When YPt3B (P4mm) is calculated with r²SCAN, the ρ(300 K) is 9.4 uOhm cm.
We ran r²SCAN on ScCuAl4 (I4/mmm) and found that its ρ(300 K) is 11.0 uOhm cm.